Relaxed structures from a DFT study of Y at the coincidence interface of Cu(111) with Ru(0001)

They can include metastable forms and reference structures, such as a clean host or a free molecule. Learned potentials proposed many of the starting structures, and made any amorphous part.

A periodic cell (Cu90Ru48Y), relaxed in r2SCAN with the first 25 atoms held:
139
Lattice="8.8487 2.1895 0 -6.3205 6.5684 0 0 0 23.3596" pbc="T T T"
Ru 1.865 1.82 19.224
Ru -0.64 2.51 19.224
Ru 6.286 2.876 19.211
Ru 3.736 3.631 19.201
Ru 1.248 4.398 19.211
Ru -1.245 5.075 19.206
Ru 5.706 5.415 19.201
Ru -3.764 5.81 19.211
Ru 3.176 6.228 19.201
Ru -6.305 6.564 19.224
Ru 0.625 6.946 19.206
Ru -1.931 7.631 19.206
Cu 0.414 1.442 21.442
Cu 3.009 1.428 21.478
Cu 5.542 1.465 21.459
Cu 1.751 3.516 21.503
Cu -0.872 3.696 21.478
Cu 6.797 3.752 21.503
Cu 0.398 5.747 21.459
Cu -4.779 5.815 21.503
Cu -2.171 5.871 21.459
Cu 1.633 7.959 21.478
Cu 4.341 3.645 21.597
Cu -3.459 3.742 21.597
Cu 2.886 5.696 21.597
Cu 1.665 0.773 0.161
Cu 0.375 2.931 0.165
Cu 2.947 2.937 0.213
Cu 5.507 2.928 0.227
Cu 7.998 2.924 0.166
Cu -2.142 2.957 0.208
Cu -0.898 5.136 0.18
Cu 1.624 5.088 0.226
Cu -3.417 5.179 0.218
Cu -2.109 7.338 0.182
Cu 0.402 7.287 0.183
Cu 2.909 7.3 0.21
Cu 4.188 5.128 0.27
Cu -0.892 2.233 2.232
Cu 6.724 2.222 2.247
Cu 1.638 2.251 2.236
Cu 0.357 4.42 2.249
Cu -5.925 6.624 2.231
Cu -3.408 6.644 2.242
Cu -0.88 6.618 2.241
Cu 4.185 2.247 2.256
Cu -2.161 4.434 2.25
Cu 2.901 4.427 2.28
Cu 5.442 4.424 2.276
Cu 1.647 6.607 2.259
Cu 4.173 6.628 2.273
Cu 5.432 1.537 4.296
Cu 0.356 1.554 4.281
Cu 2.892 1.558 4.292
Cu -3.431 3.727 4.315
Cu -0.912 3.726 4.299
Cu 1.619 3.736 4.314
Cu 4.157 3.73 4.326
Cu 6.688 3.712 4.3
Cu -4.682 5.933 4.298
Cu -2.162 5.923 4.289
Cu 0.37 5.915 4.301
Cu 2.9 5.921 4.328
Cu 1.656 8.111 4.292
Cu 1.591 0.878 6.316
Cu -2.188 2.991 6.339
Cu -3.435 5.217 6.342
Cu -0.91 5.223 6.337
Cu -2.181 7.416 6.326
Cu 0.396 7.42 6.319
Cu 2.863 3.045 6.372
Cu 5.401 3.011 6.37
Cu 7.944 3.033 6.356
Cu 0.329 3.052 6.365
Cu 1.623 5.23 6.382
Cu 4.147 5.212 6.393
Cu 2.915 7.42 6.371
Cu -2.179 4.441 8.339
Cu -3.523 6.74 8.315
Cu -0.87 6.76 8.314
Cu 0.334 0.165 8.425
Cu -0.932 2.315 8.435
Cu 4.073 2.312 8.415
Cu 6.677 2.338 8.408
Cu 1.541 2.383 8.42
Cu 5.379 4.455 8.45
Cu 0.331 4.577 8.442
Cu 1.672 6.748 8.42
Cu 2.862 4.532 8.461
Cu 4.18 6.695 8.454
Cu 5.344 1.849 10.419
Cu 2.652 1.692 10.45
Cu -3.461 3.62 10.51
Cu -0.754 3.727 10.483
Cu -4.901 5.909 10.475
Cu 0.491 6.177 10.453
Cu 1.498 8.295 10.543
Cu 0.315 1.558 10.563
Cu 4.001 3.777 10.578
Cu 1.586 3.934 10.558
Cu 6.69 3.876 10.552
Y -2.199 6 10.585
Cu 2.919 5.997 10.573
Ru 3.437 2.142 12.802
Ru 0.846 2.857 12.799
Ru 7.817 3.23 12.81
Ru -1.719 3.602 12.807
Ru 5.298 3.976 12.808
Ru 2.752 4.685 12.833
Ru 0.193 5.373 12.81
Ru 4.626 6.573 12.803
Ru -4.808 6.921 12.788
Ru 2.118 7.235 12.8
Ru -0.384 7.944 12.804
Ru -2.312 6.172 13.053
Ru 1.907 1.795 14.935
Ru -0.624 2.513 14.934
Ru 6.324 2.884 14.927
Ru 3.802 3.619 14.95
Ru 1.275 4.333 14.95
Ru 5.68 5.435 14.938
Ru 0.645 6.885 14.921
Ru 2.537 8.715 14.931
Ru -1.241 5.04 14.989
Ru -3.818 5.795 15.002
Ru 3.164 6.166 14.954
Ru -1.878 7.659 14.99
Ru 3.364 2.167 17.112
Ru 0.838 2.895 17.099
Ru 7.792 3.249 17.092
Ru -1.688 3.607 17.109
Ru 5.263 3.977 17.112
Ru 2.735 4.724 17.115
Ru 0.216 5.453 17.09
Ru -2.31 6.175 17.094
Ru 4.641 6.532 17.126
Ru -4.847 6.914 17.112
Ru 2.107 7.275 17.096
Ru -0.412 7.996 17.088

A periodic cell (Cu90Ru48Y), relaxed in r2SCAN with the first 25 atoms held:
139
Lattice="8.8487 2.1895 0 -6.3205 6.5684 0 0 0 23.3596" pbc="T T T"
Ru 1.865 1.82 19.224
Ru -0.64 2.51 19.224
Ru 6.286 2.876 19.211
Ru 3.736 3.631 19.201
Ru 1.248 4.398 19.211
Ru -1.245 5.075 19.206
Ru 5.706 5.415 19.201
Ru -3.764 5.81 19.211
Ru 3.176 6.228 19.201
Ru -6.305 6.564 19.224
Ru 0.625 6.946 19.206
Ru -1.931 7.631 19.206
Cu 0.414 1.442 21.442
Cu 3.009 1.428 21.478
Cu 5.542 1.465 21.459
Cu 1.751 3.516 21.503
Cu -0.872 3.696 21.478
Cu 6.797 3.752 21.503
Cu 0.398 5.747 21.459
Cu -4.779 5.815 21.503
Cu -2.171 5.871 21.459
Cu 1.633 7.959 21.478
Cu 4.341 3.645 21.597
Cu -3.459 3.742 21.597
Cu 2.886 5.696 21.597
Cu 1.724 0.671 0.163
Cu 0.432 2.834 0.166
Cu 3.003 2.838 0.206
Cu 5.565 2.837 0.213
Cu 8.059 2.829 0.162
Cu -2.08 2.866 0.215
Cu -0.837 5.042 0.187
Cu 1.681 4.989 0.22
Cu -3.35 5.083 0.232
Cu -2.051 7.241 0.18
Cu 0.462 7.193 0.179
Cu 2.973 7.203 0.21
Cu 4.248 5.033 0.268
Cu -0.772 2.045 2.238
Cu 6.834 2.046 2.24
Cu 1.754 2.057 2.229
Cu 4.301 2.068 2.246
Cu 0.471 4.232 2.248
Cu -5.811 6.435 2.233
Cu -0.768 6.438 2.243
Cu 1.759 6.423 2.248
Cu 3.012 4.241 2.264
Cu 5.558 4.245 2.275
Cu -2.042 4.253 2.266
Cu 4.291 6.443 2.276
Cu -3.288 6.461 2.255
Cu 0.542 1.262 4.288
Cu 3.079 1.288 4.293
Cu -0.737 3.447 4.31
Cu 1.787 3.443 4.287
Cu -3.256 3.464 4.333
Cu 4.318 3.474 4.309
Cu 6.86 3.46 4.307
Cu 0.528 5.643 4.289
Cu 3.062 5.65 4.306
Cu -4.506 5.657 4.303
Cu -1.989 5.656 4.312
Cu -0.723 7.848 4.294
Cu 1.809 7.838 4.285
Cu 1.887 0.504 6.328
Cu 5.606 2.705 6.335
Cu 8.164 2.674 6.344
Cu 1.825 4.829 6.305
Cu 0.58 7.054 6.319
Cu 3.122 7.066 6.33
Cu 0.566 2.639 6.356
Cu -1.96 2.667 6.391
Cu 3.097 2.684 6.365
Cu -0.691 4.847 6.357
Cu -3.201 4.872 6.386
Cu 4.355 4.885 6.388
Cu -1.929 7.063 6.362
Cu 6.865 1.924 8.329
Cu 1.899 6.217 8.287
Cu -5.624 6.319 8.332
Cu 1.896 1.893 8.445
Cu 4.381 1.908 8.409
Cu 0.61 4.006 8.379
Cu 3.126 4.081 8.432
Cu -0.598 6.24 8.398
Cu -3.104 6.281 8.443
Cu 4.415 6.318 8.45
Cu -0.671 1.846 8.47
Cu -1.902 4.057 8.453
Cu 5.621 4.113 8.455
Cu 0.756 5.297 10.375
Cu -0.798 7.575 10.409
Cu 3.124 1.074 10.547
Cu 0.683 1.277 10.534
Cu -0.597 3.242 10.548
Cu 4.415 3.198 10.544
Cu 6.776 3.384 10.518
Cu -1.71 5.383 10.539
Cu 3.376 5.426 10.48
Cu -4.208 5.541 10.525
Cu 2.026 3.316 10.565
Cu -3.107 3.356 10.59
Y 1.918 7.702 10.572
Ru -1.025 1.113 12.822
Ru 5.902 1.508 12.831
Ru 3.349 2.221 12.818
Ru 0.809 2.93 12.805
Ru -1.714 3.679 12.831
Ru 5.273 4.037 12.816
Ru 2.692 4.743 12.809
Ru 0.163 5.522 12.804
Ru -2.368 6.258 12.806
Ru 4.579 6.554 12.807
Ru -4.858 6.921 12.793
Ru 2.097 7.28 13.033
Ru 4.4 1.105 14.927
Ru 1.873 1.834 14.935
Ru 6.308 2.934 14.944
Ru 3.778 3.662 14.934
Ru 1.236 4.387 14.922
Ru -1.294 5.118 14.93
Ru -3.809 5.836 14.94
Ru -0.004 0.028 14.995
Ru -0.651 2.565 14.961
Ru 5.671 5.472 14.96
Ru 3.163 6.188 15.007
Ru 0.586 6.936 14.978
Ru 5.876 1.455 17.091
Ru 3.355 2.184 17.09
Ru 0.829 2.918 17.099
Ru 7.777 3.276 17.117
Ru -1.695 3.643 17.103
Ru 5.247 3.999 17.115
Ru 2.717 4.733 17.12
Ru 0.192 5.467 17.088
Ru -2.322 6.199 17.077
Ru 4.64 6.561 17.127
Ru -4.843 6.928 17.112
Ru 2.092 7.295 17.113

A periodic cell (Cu90Ru48Y), relaxed in r2SCAN with the first 25 atoms held:
139
Lattice="8.8487 2.1895 0 -6.3205 6.5684 0 0 0 23.3596" pbc="T T T"
Ru 1.865 1.82 19.224
Ru -0.64 2.51 19.224
Ru 6.286 2.876 19.211
Ru 3.736 3.631 19.201
Ru 1.248 4.398 19.211
Ru -1.245 5.075 19.206
Ru 5.706 5.415 19.201
Ru -3.764 5.81 19.211
Ru 3.176 6.228 19.201
Ru -6.305 6.564 19.224
Ru 0.625 6.946 19.206
Ru -1.931 7.631 19.206
Cu 0.414 1.442 21.442
Cu 3.009 1.428 21.478
Cu 5.542 1.465 21.459
Cu 1.751 3.516 21.503
Cu -0.872 3.696 21.478
Cu 6.797 3.752 21.503
Cu 0.398 5.747 21.459
Cu -4.779 5.815 21.503
Cu -2.171 5.871 21.459
Cu 1.633 7.959 21.478
Cu 4.341 3.645 21.597
Cu -3.459 3.742 21.597
Cu 2.886 5.696 21.597
Cu 1.672 0.746 0.165
Cu -2.132 2.929 0.21
Cu 0.383 2.902 0.167
Cu 2.952 2.908 0.213
Cu 5.511 2.9 0.219
Cu 8.007 2.896 0.164
Cu -0.888 5.106 0.175
Cu 1.632 5.059 0.221
Cu -3.406 5.152 0.22
Cu -2.103 7.31 0.178
Cu 0.411 7.261 0.176
Cu 2.921 7.276 0.206
Cu 4.195 5.1 0.268
Cu -0.871 2.175 2.238
Cu 1.652 2.197 2.246
Cu 6.734 2.174 2.236
Cu -2.139 4.38 2.247
Cu 0.376 4.365 2.247
Cu -5.91 6.574 2.237
Cu -3.391 6.594 2.244
Cu -0.865 6.561 2.225
Cu 1.668 6.56 2.241
Cu 4.196 2.192 2.252
Cu 2.914 4.375 2.274
Cu 5.457 4.368 2.269
Cu 4.192 6.579 2.268
Cu 5.448 1.448 4.274
Cu 0.39 1.469 4.315
Cu 2.912 1.478 4.309
Cu -3.4 3.649 4.3
Cu -0.875 3.64 4.296
Cu 6.712 3.64 4.301
Cu 1.643 3.656 4.323
Cu 4.173 3.651 4.309
Cu -2.133 5.843 4.28
Cu 0.407 5.845 4.273
Cu -4.657 5.862 4.298
Cu 2.922 5.851 4.307
Cu 1.66 8.045 4.278
Cu -2.14 2.91 6.34
Cu 5.425 2.884 6.312
Cu -3.401 5.123 6.324
Cu -0.838 5.125 6.286
Cu 4.172 5.115 6.344
Cu -2.159 7.301 6.337
Cu 0.403 7.317 6.318
Cu 2.904 7.349 6.314
Cu 1.647 0.758 6.387
Cu 0.376 2.93 6.4
Cu 2.893 2.941 6.388
Cu 7.966 2.945 6.381
Cu 1.666 5.13 6.371
Cu 5.425 4.298 8.314
Cu -2.065 4.413 8.283
Cu -0.859 6.599 8.314
Cu 4.123 6.619 8.314
Cu 4.114 2.176 8.405
Cu 6.688 2.194 8.401
Cu 0.425 4.413 8.426
Cu -3.431 6.539 8.43
Cu -5.956 6.624 8.449
Cu 1.664 6.626 8.39
Cu -0.916 2.223 8.517
Cu 1.625 2.213 8.488
Cu 2.942 4.423 8.483
Cu 5.331 1.479 10.408
Cu -2.008 5.898 10.351
Cu 0.385 5.993 10.407
Cu 2.811 1.3 10.54
Cu 6.672 3.515 10.548
Y -3.372 3.621 10.544
Cu -4.844 5.853 10.53
Cu 2.771 5.904 10.549
Cu 1.572 8.089 10.512
Cu 0.341 1.511 10.596
Cu 4.077 3.488 10.571
Cu 1.732 3.675 10.552
Cu -0.638 3.765 10.565
Ru 1.483 0.367 12.825
Ru 3.402 2.168 12.833
Ru 0.828 2.879 12.823
Ru 7.821 3.241 12.822
Ru 5.289 3.96 12.85
Ru 2.765 4.688 12.813
Ru 0.206 5.398 12.825
Ru -2.338 6.179 12.814
Ru 2.122 7.241 12.826
Ru -0.377 7.994 12.825
Ru -1.67 3.614 12.882
Ru 4.586 6.586 12.917
Ru 1.266 4.351 14.946
Ru -1.27 5.088 14.926
Ru 0.638 6.899 14.92
Ru -1.89 7.645 14.925
Ru 1.903 1.804 14.952
Ru -0.631 2.518 14.967
Ru 6.327 2.888 14.952
Ru 3.79 3.629 14.966
Ru 5.684 5.437 14.967
Ru -3.786 5.822 14.972
Ru 3.157 6.165 14.988
Ru 2.536 8.727 14.952
Ru 3.368 2.163 17.102
Ru 0.84 2.902 17.104
Ru 7.789 3.254 17.103
Ru -1.684 3.626 17.105
Ru 5.26 3.981 17.122
Ru 2.731 4.725 17.122
Ru 0.205 5.458 17.078
Ru -2.308 6.183 17.084
Ru 4.643 6.546 17.123
Ru -4.843 6.914 17.108
Ru 2.099 7.28 17.105
Ru -0.426 7.993 17.08

A periodic cell (Cu90Ru48Y), relaxed in r2SCAN with the first 25 atoms held:
139
Lattice="8.8487 2.1895 0 -6.3205 6.5684 0 0 0 23.3596" pbc="T T T"
Ru 1.865 1.82 19.224
Ru -0.64 2.51 19.224
Ru 6.286 2.876 19.211
Ru 3.736 3.631 19.201
Ru 1.248 4.398 19.211
Ru -1.245 5.075 19.206
Ru 5.706 5.415 19.201
Ru -3.764 5.81 19.211
Ru 3.176 6.228 19.201
Ru -6.305 6.564 19.224
Ru 0.625 6.946 19.206
Ru -1.931 7.631 19.206
Cu 0.414 1.442 21.442
Cu 3.009 1.428 21.478
Cu 5.542 1.465 21.459
Cu 1.751 3.516 21.503
Cu -0.872 3.696 21.478
Cu 6.797 3.752 21.503
Cu 0.398 5.747 21.459
Cu -4.779 5.815 21.503
Cu -2.171 5.871 21.459
Cu 1.633 7.959 21.478
Cu 4.341 3.645 21.597
Cu -3.459 3.742 21.597
Cu 2.886 5.696 21.597
Cu 1.68 0.802 0.16
Cu -2.122 2.986 0.207
Cu 0.391 2.962 0.165
Cu 2.961 2.967 0.21
Cu 5.525 2.959 0.223
Cu 8.017 2.954 0.163
Cu 1.637 5.12 0.229
Cu -3.401 5.206 0.214
Cu -0.881 5.165 0.181
Cu 0.417 7.318 0.184
Cu 2.923 7.329 0.211
Cu -2.093 7.365 0.177
Cu 4.201 5.157 0.266
Cu 0.426 0.112 2.23
Cu -0.856 2.292 2.237
Cu 1.668 2.308 2.233
Cu 4.217 2.3 2.242
Cu 6.759 2.288 2.24
Cu -3.375 6.697 2.235
Cu -0.849 6.675 2.242
Cu -2.129 4.49 2.251
Cu 0.386 4.479 2.258
Cu 2.927 4.483 2.276
Cu 5.471 4.483 2.264
Cu 1.675 6.666 2.26
Cu 4.202 6.681 2.268
Cu 0.411 1.636 4.287
Cu 2.941 1.633 4.28
Cu 5.493 1.63 4.277
Cu -3.385 3.809 4.314
Cu -0.867 3.813 4.316
Cu 1.66 3.818 4.317
Cu 4.2 3.802 4.302
Cu 6.728 3.819 4.291
Cu -4.637 6.01 4.288
Cu -2.112 6.004 4.287
Cu 0.412 6.002 4.313
Cu 2.936 6.002 4.319
Cu 1.695 8.199 4.292
Cu -0.871 0.985 6.318
Cu 1.673 0.965 6.319
Cu 5.474 3.141 6.349
Cu -3.371 5.327 6.333
Cu 4.196 5.286 6.345
Cu -2.079 7.537 6.285
Cu 0.451 7.534 6.346
Cu 2.953 7.524 6.345
Cu -2.133 3.146 6.389
Cu 2.916 3.138 6.356
Cu 0.389 3.156 6.379
Cu -0.853 5.335 6.369
Cu 1.674 5.336 6.389
Cu 0.358 0.331 8.324
Cu 4.223 6.754 8.329
Cu -3.319 6.881 8.283
Cu 1.624 2.463 8.421
Cu 4.193 2.485 8.361
Cu 6.731 2.494 8.411
Cu -2.126 4.672 8.45
Cu -0.79 6.888 8.357
Cu -0.885 2.505 8.468
Cu 2.918 4.632 8.453
Cu 5.457 4.628 8.46
Cu 0.415 4.691 8.452
Cu 1.739 6.881 8.46
Cu 2.909 1.882 10.379
Cu 5.346 1.896 10.443
Cu -1.906 6.247 10.384
Cu 0.295 1.832 10.549
Cu -0.769 4.083 10.544
Cu 0.489 6.272 10.508
Cu 1.511 8.393 10.525
Cu -3.21 3.833 10.554
Cu 1.629 3.945 10.564
Cu 4.152 3.998 10.553
Cu 6.719 3.951 10.566
Cu 2.903 6.02 10.57
Y -4.614 6.086 10.551
Ru 3.405 2.142 12.817
Ru 0.854 2.865 12.828
Ru 7.825 3.206 12.8
Ru -1.706 3.561 12.825
Ru 5.3 3.956 12.828
Ru 2.752 4.672 12.835
Ru 0.199 5.371 12.831
Ru -2.332 6.132 12.842
Ru 2.112 7.233 12.799
Ru -0.385 7.929 12.809
Ru 4.613 6.49 12.86
Ru 1.468 0.374 12.964
Ru -0.632 2.504 14.945
Ru 6.322 2.862 14.925
Ru -1.268 5.051 14.93
Ru 0.634 6.88 14.946
Ru -1.894 7.616 14.907
Ru 1.908 1.798 14.985
Ru 3.794 3.61 14.952
Ru 1.271 4.337 14.956
Ru 5.686 5.418 14.963
Ru -3.789 5.777 14.966
Ru 3.154 6.157 14.969
Ru 2.516 8.699 14.983
Ru 3.374 2.155 17.107
Ru 0.834 2.895 17.11
Ru 7.785 3.248 17.106
Ru -1.687 3.613 17.098
Ru 5.26 3.967 17.114
Ru 2.732 4.717 17.12
Ru 0.202 5.445 17.079
Ru -2.31 6.171 17.087
Ru 4.64 6.533 17.126
Ru -4.841 6.901 17.114
Ru 2.1 7.264 17.111
Ru -0.429 7.988 17.074

A periodic cell (Cu90Ru48Y), relaxed in r2SCAN with the first 25 atoms held:
139
Lattice="8.8487 2.1895 0 -6.3205 6.5684 0 0 0 23.3596" pbc="T T T"
Ru 1.865 1.82 19.224
Ru -0.64 2.51 19.224
Ru 6.286 2.876 19.211
Ru 3.736 3.631 19.201
Ru 1.248 4.398 19.211
Ru -1.245 5.075 19.206
Ru 5.706 5.415 19.201
Ru -3.764 5.81 19.211
Ru 3.176 6.228 19.201
Ru -6.305 6.564 19.224
Ru 0.625 6.946 19.206
Ru -1.931 7.631 19.206
Cu 0.414 1.442 21.442
Cu 3.009 1.428 21.478
Cu 5.542 1.465 21.459
Cu 1.751 3.516 21.503
Cu -0.872 3.696 21.478
Cu 6.797 3.752 21.503
Cu 0.398 5.747 21.459
Cu -4.779 5.815 21.503
Cu -2.171 5.871 21.459
Cu 1.633 7.959 21.478
Cu 4.341 3.645 21.597
Cu -3.459 3.742 21.597
Cu 2.886 5.696 21.597
Cu 1.688 0.74 0.162
Cu -2.115 2.93 0.205
Cu 0.398 2.9 0.162
Cu 2.97 2.902 0.206
Cu 5.53 2.897 0.219
Cu 8.022 2.893 0.162
Cu -3.391 5.148 0.219
Cu -0.873 5.107 0.18
Cu 1.647 5.055 0.221
Cu -2.086 7.306 0.18
Cu 0.425 7.257 0.18
Cu 2.932 7.269 0.206
Cu 4.213 5.096 0.264
Cu -0.841 2.172 2.228
Cu 1.685 2.189 2.228
Cu 4.232 2.187 2.25
Cu 6.768 2.166 2.242
Cu 0.403 4.361 2.244
Cu -5.883 6.561 2.229
Cu -3.362 6.585 2.242
Cu -0.837 6.56 2.242
Cu -2.113 4.379 2.252
Cu 2.948 4.362 2.262
Cu 5.494 4.369 2.26
Cu 1.69 6.546 2.252
Cu 4.216 6.57 2.262
Cu 0.436 1.456 4.277
Cu 2.966 1.468 4.286
Cu 5.5 1.455 4.297
Cu -0.84 3.639 4.29
Cu 1.691 3.645 4.294
Cu 6.761 3.637 4.293
Cu -3.37 3.652 4.3
Cu 4.241 3.652 4.297
Cu -4.617 5.842 4.293
Cu -2.096 5.84 4.299
Cu 0.431 5.828 4.3
Cu 2.962 5.82 4.301
Cu 1.71 8.016 4.287
Cu 1.715 0.737 6.325
Cu -2.12 2.924 6.319
Cu 0.434 2.921 6.328
Cu 2.995 2.947 6.314
Cu 8.035 2.912 6.326
Cu -0.829 5.099 6.346
Cu -2.087 7.307 6.342
Cu 0.458 7.297 6.342
Cu 2.985 7.265 6.319
Cu 5.51 2.92 6.359
Cu -3.353 5.113 6.364
Cu 1.701 5.101 6.366
Cu 4.234 5.108 6.383
Cu -0.88 2.223 8.32
Cu 1.773 2.236 8.314
Cu -5.859 6.5 8.318
Cu -0.808 6.573 8.346
Cu 4.233 2.212 8.389
Cu 6.791 2.215 8.41
Cu -2.088 4.364 8.405
Cu 0.456 4.362 8.423
Cu -3.363 6.571 8.41
Cu 1.737 6.573 8.402
Cu 2.979 4.409 8.457
Cu 5.48 4.372 8.455
Cu 4.263 6.554 8.459
Cu 5.45 1.454 10.383
Cu -1.999 5.811 10.394
Cu 0.474 5.928 10.409
Cu 3.094 1.35 10.479
Y 0.458 1.466 10.54
Cu -0.764 3.808 10.512
Cu 1.573 8.009 10.496
Cu -3.264 3.569 10.574
Cu 4.122 3.633 10.569
Cu 6.586 3.603 10.559
Cu 1.747 3.85 10.565
Cu -4.437 5.715 10.567
Cu 3.025 5.956 10.58
Ru 3.365 2.191 12.822
Ru -1.708 3.602 12.825
Ru 5.282 3.993 12.837
Ru 2.737 4.703 12.838
Ru 0.194 5.417 12.829
Ru -2.345 6.195 12.831
Ru 4.618 6.55 12.839
Ru 2.124 7.256 12.825
Ru -0.398 8.004 12.829
Ru 0.826 2.93 12.874
Ru 7.775 3.224 12.866
Ru -4.816 6.901 12.876
Ru -1.276 5.08 14.915
Ru 0.631 6.907 14.915
Ru -1.903 7.645 14.91
Ru 1.893 1.808 14.963
Ru -0.644 2.528 14.963
Ru 6.309 2.896 14.964
Ru 3.785 3.633 14.963
Ru 1.264 4.361 14.969
Ru 5.678 5.444 14.965
Ru -3.796 5.808 14.97
Ru 3.162 6.179 14.968
Ru 2.527 8.728 14.965
Ru 3.366 2.165 17.105
Ru 0.833 2.902 17.111
Ru 7.787 3.257 17.111
Ru -1.688 3.629 17.105
Ru 5.255 3.984 17.119
Ru 2.73 4.731 17.119
Ru 0.197 5.462 17.077
Ru -2.31 6.184 17.08
Ru 4.639 6.545 17.121
Ru -4.846 6.913 17.113
Ru 2.097 7.279 17.106
Ru -0.433 7.995 17.078

A periodic cell (Cu90Ru48Y), relaxed in r2SCAN with the first 25 atoms held:
139
Lattice="8.8487 2.1895 0 -6.3205 6.5684 0 0 0 23.3596" pbc="T T T"
Ru 1.865 1.82 19.224
Ru -0.64 2.51 19.224
Ru 6.286 2.876 19.211
Ru 3.736 3.631 19.201
Ru 1.248 4.398 19.211
Ru -1.245 5.075 19.206
Ru 5.706 5.415 19.201
Ru -3.764 5.81 19.211
Ru 3.176 6.228 19.201
Ru -6.305 6.564 19.224
Ru 0.625 6.946 19.206
Ru -1.931 7.631 19.206
Cu 0.414 1.442 21.442
Cu 3.009 1.428 21.478
Cu 5.542 1.465 21.459
Cu 1.751 3.516 21.503
Cu -0.872 3.696 21.478
Cu 6.797 3.752 21.503
Cu 0.398 5.747 21.459
Cu -4.779 5.815 21.503
Cu -2.171 5.871 21.459
Cu 1.633 7.959 21.478
Cu 4.341 3.645 21.597
Cu -3.459 3.742 21.597
Cu 2.886 5.696 21.597
Cu 1.687 0.739 0.162
Cu -2.117 2.929 0.213
Cu 0.396 2.899 0.165
Cu 2.967 2.899 0.203
Cu 5.533 2.899 0.215
Cu 8.022 2.894 0.164
Cu -3.392 5.146 0.221
Cu -0.875 5.105 0.184
Cu 1.643 5.054 0.224
Cu -2.087 7.304 0.182
Cu 0.424 7.256 0.18
Cu 2.932 7.268 0.209
Cu 4.207 5.098 0.261
Cu -0.845 2.174 2.239
Cu 1.681 2.185 2.233
Cu 4.238 2.191 2.238
Cu 6.766 2.168 2.242
Cu -5.884 6.562 2.229
Cu -3.36 6.581 2.244
Cu -0.839 6.558 2.246
Cu -2.115 4.376 2.264
Cu 0.398 4.359 2.256
Cu 2.94 4.351 2.259
Cu 5.476 4.373 2.262
Cu 1.685 6.545 2.251
Cu 4.216 6.566 2.269
Cu 0.43 1.456 4.285
Cu 2.986 1.477 4.263
Cu 5.503 1.456 4.299
Cu -0.847 3.636 4.322
Cu 1.675 3.631 4.312
Cu 4.219 3.644 4.316
Cu -3.37 3.65 4.329
Cu 6.731 3.655 4.276
Cu -4.616 5.841 4.289
Cu -2.098 5.838 4.312
Cu 0.426 5.827 4.308
Cu 2.953 5.799 4.278
Cu 1.705 8.019 4.28
Cu 1.763 0.766 6.282
Cu 7.976 2.945 6.291
Cu 2.977 7.233 6.276
Cu -2.064 7.312 6.344
Cu -2.114 2.92 6.381
Cu 0.418 2.889 6.398
Cu 2.955 2.934 6.364
Cu 5.479 2.921 6.36
Cu -3.37 5.121 6.391
Cu -0.831 5.102 6.362
Cu 1.688 5.078 6.355
Cu 4.225 5.094 6.382
Cu 0.47 7.313 6.359
Cu 4.154 2.226 8.415
Cu 6.63 2.176 8.447
Cu -2.073 4.384 8.434
Cu 0.416 4.375 8.443
Cu 1.695 6.461 8.391
Cu -3.189 6.584 8.433
Cu -0.767 6.572 8.383
Cu -0.909 2.269 8.489
Cu 1.718 2.341 8.476
Cu 5.488 4.327 8.464
Cu 2.989 4.43 8.472
Y -5.845 6.548 8.549
Cu 4.356 6.459 8.484
Cu -1.936 5.76 10.446
Cu 0.51 5.974 10.446
Cu 2.842 1.385 10.496
Cu 5.288 1.482 10.453
Cu -0.689 3.698 10.548
Cu 6.696 3.692 10.55
Cu -3.267 3.593 10.59
Cu 1.739 3.744 10.575
Cu 4.143 3.668 10.572
Cu 2.989 5.995 10.571
Cu 0.393 1.545 10.706
Cu -4.38 5.737 10.683
Cu 1.465 8.154 10.678
Ru 1.464 0.375 12.831
Ru 3.4 2.189 12.823
Ru 7.812 3.242 12.835
Ru -1.713 3.623 12.836
Ru 5.293 4 12.831
Ru 2.74 4.698 12.829
Ru 0.184 5.409 12.836
Ru -2.348 6.212 12.843
Ru 0.833 2.898 12.855
Ru 4.611 6.536 12.864
Ru 2.12 7.232 12.858
Ru -0.384 7.997 12.851
Ru 1.898 1.808 14.949
Ru 6.315 2.897 14.947
Ru 1.264 4.357 14.95
Ru -1.278 5.085 14.924
Ru -3.799 5.815 14.95
Ru 0.633 6.902 14.933
Ru -1.9 7.648 14.926
Ru -0.64 2.53 14.955
Ru 3.79 3.632 14.963
Ru 5.678 5.445 14.965
Ru 3.164 6.172 14.985
Ru 2.528 8.73 14.956
Ru 3.365 2.166 17.103
Ru 0.835 2.902 17.103
Ru 7.787 3.257 17.103
Ru -1.687 3.627 17.104
Ru 5.258 3.983 17.121
Ru 2.728 4.728 17.12
Ru 0.199 5.457 17.081
Ru -2.314 6.185 17.083
Ru 4.641 6.548 17.124
Ru -4.843 6.914 17.106
Ru 2.1 7.28 17.105
Ru -0.429 7.999 17.082
